First-principles data

Task: estimate the transition-state theory on optB88-vdW//r2SCAN+rVV10 result for the reaction O-H* + Mo(NMe2)4 → O-Mo(NMe2)3* + HNMe2 (Mo(NMe2)4 = tetrakis(dimethylamido)molybdenum) on a-HfO2 slab with 6.7 surface OH per nm² (A = 1.19 nm², P = 10 Pa) (remark: r2SCAN+rVV10 missed its lab check on sticking probabilities; a spin crossing wasn't calculated; a structure isn't fully relaxed; its electronic state is in doubt; one patch of a glass that a learned potential made; the path was followed in a higher electronic state).
Answer: Arrhenius activation energy of the reaction from the adsorbed state at 250 °C 0.11 eV and log10 k_fwd (k_fwd in s⁻¹, adsorbed reactant) at 250 °C 12.2